Simulation summary

HSE06 run on monoclinic Rb3KZn2Ge2 (Pm, No. 6), neutral hydrogen in an interstitial position (H_i), supercell of 32 atoms (remark: doubtful) finished: net spin moment of the cell = 1 μB
LAK run on monoclinic In4Al4Se3S5 (Pm, No. 6) (remark: doubtful: it includes the strain energy of another functional's geometry) finished: energy of mixing from InAlS2 and InAlSe2 in the Pnma structure = 11.46 meV/atom